Simulation summary

With MS2, we obtain for a neutral Si vacancy (next to 5 Si, 2 Ti, 2 W and 1 Zr) in orthorhombic ZrTiW2Si8 (space group C222, no. 21) (24-atom supercell) a DOS within ~0.4 eV of E_F of 0.314 states/eV per atom.